Task: estimate the DFT (r2SCAN) result for CaLa2Ag9 (space group #166).
Answer: average QTAIM charge of Ca 1.45 e, average QTAIM charge of La 1.29 e and average QTAIM charge of Ag -0.45 e

Q: What does DFT (r2SCAN) give for ScNi (space group #63)?
A: The average QTAIM charge of Sc is 1.47 e and the average QTAIM charge of Ni is -1.47 e.

Task: estimate the DFT (r2SCAN) result for Hf2PdSb3 (space group P-4m2).
Answer: average QTAIM charge of Hf 1.56 e, average QTAIM charge of Pd -0.69 e and average QTAIM charge of Sb -0.81 e

Task: estimate the DFT (r2SCAN) result for Ba5AuZn4 (space group #123).
Answer: average QTAIM charge of Ba 1.08 e, average QTAIM charge of Au -1.29 e and average QTAIM charge of Zn -1.03 e

Q: What does r2SCAN+rVV10 give for Ag2MnSiSe4 (space group #31)?
A: The average QTAIM charge of Ag is 0.34 e, the average QTAIM charge of Mn is 1.14 e, the average QTAIM charge of Si is 2.21 e and the average QTAIM charge of Se is -1.01 e.

Q: What does r2SCAN+U+rVV10 give for RbKMn2Br6 (space group #15)?
A: The average QTAIM charge of Rb is 0.86 e, the average QTAIM charge of K is 0.84 e, the average QTAIM charge of Mn is 1.32 e and the average QTAIM charge of Br is -0.72 e.

Task: estimate the r2SCAN+rVV10 result for Fr2Ag2ZrSe4 (space group #21).
Answer: average QTAIM charge of Fr 0.80 e, average QTAIM charge of Ag 0.20 e, average QTAIM charge of Zr 1.86 e and average QTAIM charge of Se -0.97 e

Q: What does r2SCAN+rVV10 give for FrAgCl4 (space group #15)?
A: The average QTAIM charge of Fr is 0.89 e, the average QTAIM charge of Ag is 0.94 e and the average QTAIM charge of Cl is -0.46 e.

Task: estimate the DFT (r2SCAN) result for YSF (space group #12).
Answer: average QTAIM charge of Y 2.19 e, average QTAIM charge of S -1.35 e and average QTAIM charge of F -0.83 e

Task: estimate the r2SCAN+U result for TlCeBr4 (space group #15).
Answer: average QTAIM charge of Tl 0.74 e, average QTAIM charge of Ce 2.00 e and average QTAIM charge of Br -0.68 e

Task: estimate the DFT (r2SCAN) result for Mg5CuAg2 (space group #55).
Answer: average QTAIM charge of Mg 1.46 e, average QTAIM charge of Cu -2.33 e and average QTAIM charge of Ag -2.48 e

Task: estimate the DFT (r2SCAN) result for NiPt (space group Pm).
Answer: average QTAIM charge of Ni 0.37 e and average QTAIM charge of Pt -0.37 e